Computed values

potassium manganese gold sulfide K2MnAuS4 (Fddd, no. 70) by HSE06 -> theoretical E_gap 0.07 eV
Ba3Cu2O5 (Immm) by HSE06 -> theoretical E_gap 2.28 eV
intermetallic BaAg (Pnma, no. 62) by r2SCAN -> theoretical E_gap 0.00 eV
C6H10N4O6 (C2/c, no. 15) by HSE06 -> theoretical E_gap 5.11 eV
dysprosium erbium yttrium nitride DyErY2N4 (P2/m, no. 10) by r2SCAN (remark: 4f levels left out) -> theoretical E_gap 0.49 eV
BiWSbO6 (C2, no. 5) by HSE06 -> theoretical E_gap 3.08 eV
K2Ca2AsP (P4mm, no. 99) by HSE06 -> theoretical E_gap 2.30 eV
rubidium beryllium chromium sulfide RbBeCrS3 (Cmcm, no. 63) by HSE06 -> theoretical E_gap 2.36 eV
Na2Ba(SeO3)2 (P-1, no. 2) by HSE06 -> theoretical E_gap 5.70 eV
NaLi2NpBr8 (P-1) by HSE06 -> theoretical E_gap 1.16 eV
KAg2CuSe2 (C2/m) by HSE06 -> theoretical E_gap 0.65 eV
strontium bismuth sulfide SrBi4S7 (Cm, no. 8) by GW (G₀W₀@r2SCAN) -> theoretical E_gap 1.71 eV
ZnGaON (P1, no. 1) by r2SCAN -> theoretical E_gap 0.00 eV
C9H12LiNO3 (P-1, no. 2) by r2SCAN+rVV10 -> theoretical E_gap 3.92 eV
Ag3SiTe4 (Pmn2_1, no. 31) by HSE06 -> theoretical E_gap 0.00 eV
hafnium tin nitride Hf3SnN2 (P6_3/mmc, no. 194) by HSE06 -> theoretical E_gap 0.00 eV